Compound	Symmetry	System	Theory	Result
YNb₂Fe₂	I4/mmm	neutral V_Fe center, supercell size: 25 atoms	GGA-PBEsol	density of states within about 0.4 eV of the Fermi energy 0.969 states/eV per atom; spin polarization around the Fermi energy -1.02 %; total magnetic moment per cell 1.799 μ_B; maximum local spin moment 2.636 μ_B
Fe₅Pt₄Ni₄	P1̄	Co_Fe center (next to 4 Fe, 3 Ni and 5 Pt), site fraction 1/10	HSE12s	density of states within about 0.4 eV of the Fermi energy 0.287 states/eV per atom; spin polarization around the Fermi energy -23.70 %; total magnetic moment per cell 43.48 μ_B; maximum local spin moment 3.651 μ_B
Ti₃Nb₁₃	Amm2	Hf_Ti center (next to 12 Nb and 2 Ti), site fraction 1/6	HSE	density of states within about 0.4 eV of the Fermi energy 1.155 states/eV per atom
4Hc-tantalum(IV) selenide	P6₃mc	I_Se center (site 2 of 4), site fraction 1/24	rVV10	density of states within about 0.4 eV of the Fermi energy 0.675 states/eV per atom
FeSi-type PdAl	-	-	r2SCAN-L	density of states within about 0.4 eV of the Fermi energy 0.277 states/eV per atom
vanadium aluminium carbide MAX phase	-	Pb_V center, doped with 6.25% lead	GGA-PBEsol	density of states within about 0.4 eV of the Fermi energy 0.558 states/eV per atom
Zr4GaSb	P4/mcc	Hg substituting for Ga, 1 in 4	r2SCAN-L	density of states within about 0.4 eV of the Fermi energy 0.742 states/eV per atom
Zr₅Al₂Sb	Fmmm	-	r²SCAN	density of states within about 0.4 eV of the Fermi energy 1.050 states/eV per atom